Computed values

Within DFT-PBE, trigonal C2GeSi2Sn2Ti (space group P3m1) (remark: doubtful: the cell and its end members may not have kept one structure) is found to have an energy of mixing from GeSiCSn and TiSiCSn in the P3m1 structure of 31.32 meV/atom.